DFT results

At the DFT (PBE) level, O4TiW [Cmmm] shows an electronic density of states near the Fermi level (within about 0.2 eV) of 0.630 states/eV per atom.
At the DFT (LDA) level, Ag4GaLa2Pb [R-3m] shows an electronic density of states near the Fermi level (within about 0.2 eV) of 0.302 states/eV per atom.
According to DFT (r2SCAN), RhTi [Pm-3m] (in the MnRh lattice) has an electronic density of states near the Fermi level (within about 0.2 eV) of 1.266 states/eV per atom and a mean Fermi velocity ⟨v_F⟩ of 3.783 10⁵ m/s.
At the optB88-vdW level, MoC (molybdenum monocarbide) [Cmcm] (in the MoB lattice) shows an electronic density of states near the Fermi level (within about 0.2 eV) of 0.489 states/eV per atom and a mean Fermi velocity ⟨v_F⟩ of 5.275 10⁵ m/s.
According to optB86b-vdW, a two-dimensional crystal of MoS4Ta (+0.8% in-plane biaxial strain) has an electronic density of states near the Fermi level (within about 0.2 eV) of 0.435 states/eV per atom.
According to DFT (PBEsol), GeNbSiTi [Pmmm] (at 2.5 GPa) has an electronic density of states near the Fermi level (within about 0.2 eV) of 0.588 states/eV per atom and a mean Fermi velocity ⟨v_F⟩ of 4.670 10⁵ m/s.
According to DFT (r2SCAN), CGeSi2 [P-4m2] (under biaxial strain of +2% in the (001) plane) has an electronic density of states near the Fermi level (within about 0.2 eV) of 0.069 states/eV per atom, a strain energy per atom of 8.362 meV atom⁻¹ and a ⟨σ_∥⟩ (tension positive) of 4.479 GPa.
According to DFT (PBEsol), PdNiAg2Sn4 [P-3m1] has an electronic density of states near the Fermi level (within about 0.2 eV) of 0.396 states/eV per atom.